Computed values

An O atom (bonded to 1 In, 2 Ga and 1 Zn; 3.51 Å from the defect) at interstitial H (charge -1; as H on metal; nearest metals In at 1.8 Å, Zn at 2.0 Å, Zn at 2.5 Å, Ga at 3.2 Å and Zn at 3.2 Å) in amorphous InGaZnO4 (cooled at 270 K/ps) was studied in DFT-r2SCAN (remark: not checked against measurements; a learned potential made the glass; usually not the lowest form at this charge; includes a lasting rearrangement of the glass; without the cell's charged background, about 0.2 eV higher per unit of positive charge; with the core hole its sign may differ), where its initial-state O 1s binding-energy shift (relative to its element's mean in the defect-free film) equals -0.58 eV and its initial-state O 1s binding-energy shift (relative to the same atom without the defect) equals -0.72 eV.